Calculations on an O atom (in C6H17HfN2O2; bonded to O and Hf) of the adsorbed product of the step O-Hf(NEtMe)3* + H2O2 → O-Hf(NEtMe)2(OOH)* + HNEtMe (earlier: Hf(NEtMe)4 binds at O-H and loses NEtMe as HNEtMe) on OH-terminated α-cristobalite SiO2(101) bearing 4.9 single Si–OH groups per square nanometer (surface coverage 0.61 nm⁻²) with r²SCAN ΔSCF on r²SCAN+rVV10 geometries (remark: its lab check passed, but had no case like this; the product may have lower forms; less sure, as electrons probably drifted into a level that the hole pulls down) yield an O 1s binding energy (referenced to the vacuum level of the adsorbate-free surface, calibrated to one measured line) of 537.52 eV, an O 1s core-level shift with respect to the substrate line of -0.45 eV and a final-state contribution to the O 1s core-level shift relative to the substrate peak of -0.77 eV.
Calculations on a surface O atom (bonded to 5 Al; 2.2 Å below the adsorbate-free surface's top heavy atom; one of 2 alike) beside reacted ZrCp(NMe2)3 (split into C6H18N3Zr (on Al and O) and C5H5 (on Al)) on bare α-Al2O3 (0001) substrate (surface coverage 0.73 nm⁻²) with r²SCAN ΔSCF on r²SCAN+rVV10 geometries (remark: its lab check passed, but had no case like this; other products may be lower) yield an O 1s binding energy (referenced to the vacuum level of the adsorbate-free surface, calibrated to one measured line) of 535.62 eV, an O 1s core-level shift with respect to the substrate line of 0.28 eV, an O 1s initial-state shift vs. the substrate line of 0.37 eV and a final-state contribution to the O 1s core-level shift relative to the substrate peak of -0.09 eV.
With r²SCAN ΔSCF on r²SCAN+rVV10 geometries, we obtain for an O atom (bonded to C and Hf, and to Hf of the surface) of intact adsorbed Hf(MeCp)2Me(OMe) on hydroxylated monoclinic HfO2(-111) surface (2.3 terminal OH/nm², 2.3 bridging OH/nm²) (surface coverage 0.76 nm⁻²) (remark: its lab check passed, but had no case like this) an O 1s binding energy (referenced to the vacuum level of the adsorbate-free surface, calibrated to one measured line) of 536.59 eV, an O 1s core-level shift with respect to the substrate line of 1.38 eV, an O 1s initial-state shift vs. the substrate line of 0.73 eV and a final-state contribution to the O 1s core-level shift relative to the substrate peak of 0.65 eV.